A surface Ru atom (bonded to 6 Al and 4 Ru, and to Cl of the adsorbate; 0.1 Å above the adsorbate-free surface's top heavy atom; one of 2 alike) beside intact adsorbed SiHCl3 on bare RuAl(110) (coverage 1.00 per nm²) was studied in r2SCAN ΔSCF on r2SCAN+rVV10 geometries (remark: its lab check passed, but had no case like this; at best metastable, as a reacted form is lower), where its Ru 3d5/2 BE shift from the substrate signal equals 0.01 eV, its initial-state Ru 3d5/2 chemical shift referenced to the substrate signal equals 0.12 eV and its final-state term of ΔE$_{B}$(Ru 3d5/2) relative to the substrate peak equals -0.11 eV.